Simulation summary

r²SCAN+rVV10 run on BaPr2Lu2O7 (space group Cmc21) finished: density-of-states mass of the electrons = 2.52 mₑ, density-of-states mass of the holes = 2.82 mₑ, electrons' least distance to the next band, among the states near their edge = 0.17 eV, electron mass in the lightest direction = 0.90 mₑ, electron mass in the heaviest direction = 10.33 mₑ, distance from the electrons' edge to the other spin's = 0.00 eV
r²SCAN+rVV10 run on HoSbO4 (space group P-1) finished: density-of-states mass of the electrons = 0.49 mₑ, density-of-states mass of the holes = 11.71 mₑ, electrons' least distance to the next band, among the states near their edge = 1.61 eV, electron mass in the lightest direction = 0.45 mₑ, electron mass in the heaviest direction = 0.57 mₑ, distance from the electrons' edge to the other spin's = 0.00 eV
r²SCAN+rVV10 run on LiGaSn2O6 (space group Pnn2) finished: density-of-states mass of the electrons = 0.30 mₑ, density-of-states mass of the holes = 4.03 mₑ, electrons' least distance to the next band, among the states near their edge = 2.50 eV, electron mass in the lightest direction = 0.28 mₑ, electron mass in the heaviest direction = 0.37 mₑ, distance from the electrons' edge to the other spin's = 0.00 eV
r²SCAN+rVV10 run on Ag3InF6 (space group P21/c) finished: density-of-states mass of the electrons = 0.45 mₑ, density-of-states mass of the holes = 20.66 mₑ, electrons' least distance to the next band, among the states near their edge = 2.68 eV, electron mass in the lightest direction = 0.43 mₑ, electron mass in the heaviest direction = 0.49 mₑ, distance from the electrons' edge to the other spin's = 0.00 eV
r²SCAN+rVV10 run on Al2GeSb2SiO12 (space group Cmm2) finished: density-of-states mass of the electrons = 0.36 mₑ, density-of-states mass of the holes = 1.46 mₑ, electrons' least distance to the next band, among the states near their edge = 1.49 eV, electron mass in the lightest direction = 0.35 mₑ, electron mass in the heaviest direction = 0.39 mₑ, distance from the electrons' edge to the other spin's = 0.00 eV
r²SCAN, without spin-orbit coupling, at 300 K run on Ca23HgSb8(BO3)8 (space group P3) finished: density-of-states mass of the electrons = 0.76 mₑ, density-of-states mass of the holes = 3.39 mₑ
r²SCAN+rVV10, without spin-orbit coupling, at 300 K run on TlGeCl3 (space group Pna21) finished: density-of-states mass of the electrons = 1.81 mₑ, density-of-states mass of the holes = 0.63 mₑ
a calculation of effective masses (r²SCAN on HSE06's structure, without spin-orbit coupling) run on orthorhombic BiB3O6 finished: density-of-states mass of the electrons = 2.38 mₑ, density-of-states mass of the holes = 5.29 mₑ, mean hole mass = 2.10 mₑ, electrons' least distance to the next band, among the states near their edge = 0.00 eV, electron mass in the lightest direction = 1.42 mₑ, electron mass in the heaviest direction = 2.59 mₑ
r²SCAN+rVV10 run on BiTiRuO6 (space group P312) finished: density-of-states mass of the electrons = 3.52 mₑ, density-of-states mass of the holes = 0.59 mₑ, electrons' least distance to the next band, among the states near their edge = 0.11 eV, electron mass in the lightest direction = 2.65 mₑ, electron mass in the heaviest direction = 2.74 mₑ, distance from the electrons' edge to the other spin's = 0.00 eV
DFT (r2SCAN) run on YAg3Si2O7 (space group P63/m) finished: density-of-states mass of the electrons = 0.46 mₑ, density-of-states mass of the holes = 13.29 mₑ, electrons' least distance to the next band, among the states near their edge = 0.65 eV, electron mass in the lightest direction = 0.45 mₑ, electron mass in the heaviest direction = 0.50 mₑ, distance from the electrons' edge to the other spin's = 0.00 eV
DFT (r2SCAN) run on Cu2Al2TeS3 (space group C2) finished: density-of-states mass of the electrons = 0.28 mₑ, density-of-states mass of the holes = 1.10 mₑ, electrons' least distance to the next band, among the states near their edge = 0.97 eV, electron mass in the lightest direction = 0.27 mₑ, electron mass in the heaviest direction = 0.33 mₑ, distance from the electrons' edge to the other spin's = 0.00 eV
r²SCAN+rVV10 run on rock-salt MnTe (space group Fm-3m) finished: density-of-states mass of the electrons = 0.67 mₑ, density-of-states mass of the holes = 0.70 mₑ, electrons' least distance to the next band, among the states near their edge = 0.42 eV, electron mass in the lightest direction = 0.29 mₑ, electron mass in the heaviest direction = 0.29 mₑ, distance from the electrons' edge to the other spin's = 0.00 eV
DFT (r2SCAN) run on CuMgBeAlS4 (space group P21/c) finished: density-of-states mass of the electrons = 1.12 mₑ, density-of-states mass of the holes = 6.11 mₑ, electrons' least distance to the next band, among the states near their edge = 0.05 eV, electron mass in the lightest direction = 0.50 mₑ, electron mass in the heaviest direction = 0.70 mₑ, distance from the electrons' edge to the other spin's = 0.00 eV
r²SCAN+rVV10 run on GaAlAs2O8 (space group P-31m) finished: density-of-states mass of the electrons = 0.29 mₑ, density-of-states mass of the holes = 6.47 mₑ, electrons' least distance to the next band, among the states near their edge = 2.32 eV, electron mass in the lightest direction = 0.28 mₑ, electron mass in the heaviest direction = 0.32 mₑ, distance from the electrons' edge to the other spin's = 0.00 eV
r²SCAN+rVV10 run on TlHo2(AsO4)3 (space group C2/c) finished: density-of-states mass of the electrons = 0.46 mₑ, density-of-states mass of the holes = 11.38 mₑ, electrons' least distance to the next band, among the states near their edge = 0.70 eV, electron mass in the lightest direction = 0.41 mₑ, electron mass in the heaviest direction = 0.52 mₑ, distance from the electrons' edge to the other spin's = 0.00 eV
r²SCAN+rVV10, without spin-orbit coupling, at 300 K run on AsS3 (space group P4132) finished: density-of-states mass of the electrons = 4.94 mₑ, density-of-states mass of the holes = 2.74 mₑ
r²SCAN+rVV10 run on Dy3CdO2(BH4)2Br4F (space group Pm) finished: density-of-states mass of the electrons = 0.72 mₑ, density-of-states mass of the holes = 4.31 mₑ, electrons' least distance to the next band, among the states near their edge = 0.23 eV, electron mass in the lightest direction = 0.45 mₑ, electron mass in the heaviest direction = 8.74 mₑ, distance from the electrons' edge to the other spin's = 0.00 eV
DFT (r2SCAN) run on CaSiO3 (space group I4/mcm) finished: density-of-states mass of the electrons = 0.42 mₑ, density-of-states mass of the holes = 3.48 mₑ, electrons' least distance to the next band, among the states near their edge = 0.73 eV, electron mass in the lightest direction = 0.41 mₑ, electron mass in the heaviest direction = 0.43 mₑ, distance from the electrons' edge to the other spin's = 0.00 eV
a calculation of effective masses (r²SCAN on HSE06's structure, without spin-orbit coupling) run on Be6Ga8AlSi6B3N24 (space group P1) finished: density-of-states mass of the electrons = 0.43 mₑ, density-of-states mass of the holes = 2.58 mₑ, mean hole mass = 2.55 mₑ, electrons' least distance to the next band, among the states near their edge = 0.38 eV, electron mass in the lightest direction = 0.41 mₑ, electron mass in the heaviest direction = 0.49 mₑ